GdCsS₂ (P6₃/mmc) (at a temperature of 600 K) was studied in r2SCAN+rVV10, where its frequency below which heat is carried in 100 nm grains (50%) equals 57 cm-1 and its frequency below which heat is carried in 100 nm grains (90%) equals 111 cm-1.
Ba2Mg2P3 (C2/m) (at 300 K) was studied in r2SCAN+rVV10, where its frequency below which heat is carried in 100 nm grains (50%) equals 53 cm-1 and its frequency below which heat is carried in 100 nm grains (90%) equals 195 cm-1.
Within r2SCAN+rVV10, SnBaP₂Se₈ (P3̄) (at a temperature of 300 K) is found to have a frequency below which heat is carried in 100 nm grains (50%) of 38 cm-1 and a frequency below which heat is carried in 100 nm grains (90%) of 169 cm-1.
Al₃MnZn₂S₈ (R3̄m) (at a temperature of 600 K) was studied in DFT (r2SCAN), where its frequency below which heat is carried in 100 nm grains (50%) equals 78 cm-1 and its frequency below which heat is carried in 100 nm grains (90%) equals 200 cm-1.